Calculated properties

Formula, System, Theory, Minimum Se–B interatomic distance in charge state +1 [angstrom], Displacement of Se from the lattice site in charge state +1 [angstrom]
cubic BN, Se_N, HSE06, 1.84, 0.00